First-principles data

SrTiF5 in C2/c, Pb substituting for Ti, 1 in 4
functional: r2SCAN+rVV10
net spin moment of the cell: 2 μB
largest spin moment on one atom: 0.741 μB

Sn2Ge3Te5 in R3m, No. 160, gallium at the germanium position (Ga_{Ge}) (site 1 of 3), 8.33% Ga doping
functional: hybrid DFT (HSE06)
calculated widest gap near the Fermi level: 0.397 eV
calculated gap between filled and empty levels: 0.000 eV

LaCo2Zn5 in Immm, No. 71, neutral zinc interstitial (Zn_{i}), supercell size: 32 atoms
functional: hybrid DFT (HSE06)
density of states within about 0.4 eV of the Fermi level: 0.441 states/eV per atom

Ag8Cu in P-1, (001) surface, 12.2 Å film
functional: DFT (r2SCAN)
mean distance to the nearest neighbour: 2.764 Å
distance between the film's outermost nuclei: 11.18 Å
shortest distance between two atoms: 2.671 Å

SrAgP in P63/mmc, (11-20) surface, 8.7 Å film
functional: HISS
calculated band gap: 1.14 eV

RuAsP in P2/m, No. 10, tin at the arsenic position (Sn_{As}), 1/8 substitution
functional: DFT-LDA
calculated gap between filled and empty levels: 0.000 eV

M-gadolinium orthoniobate, copper at the niobium position (Cu_{Nb}), 1/4 substitution
functional: DFT (PBEsol)
lattice constant a: 6.940 Å
lattice constant b: 11.01 Å
lattice constant c: 5.033 Å
mean distance from the doped site to its 4 nearest neighbours: 1.867 Å
change in volume per atom: -1.411 %

BaAuIn2Ge in I4mm, No. 107
functional: DFT (r2SCAN)
density of states within about 0.2 eV of the Fermi level: 0.290 states/eV per atom

(111) columbium surface in Fd-3m, No. 227, film 11.0 angstroms in thickness
functional: vdW-DF2
density of states within about 0.2 eV of the Fermi level: 0.942 states/eV per atom

Ta3W3Mo2 in Amm2, No. 38
functional: hybrid DFT (HSE06)
density of states within about 0.4 eV of the Fermi level: 0.524 states/eV per atom

MgPt5Zn4 in P4/mmm, No. 123
functional: DFT (r2SCAN)
density of states within about 0.2 eV of the Fermi level: 0.203 states/eV per atom

(100) TiVO4 surface in I4_1md, No. 109, film 9.7 angstroms in thickness
functional: LDA+U
work function: 5.93 eV

(11-20) Na4CdAs2 surface in R-3m, No. 166, film 5.1 angstroms in thickness
functional: hybrid DFT (HSE06)
calculated smallest direct gap: 1.417 eV

(010) M-type gadolinium orthotantalate surface, film 5.5 angstroms in thickness
functional: HSE12
calculated band gap: 6.14 eV

CaRhZn in C2/m, No. 12, cadmium at the zinc position (Cd_{Zn}), 1/12 substitution
functional: DFT (r2SCAN)
density of states within about 0.4 eV of the Fermi level: 0.526 states/eV per atom

Y3MnAl3Ge2 in P-62m, (10-10) surface, 17.9 Å film
functional: hybrid DFT (HSE06)
remark: not the ground state
calculated band gap: 0.00 eV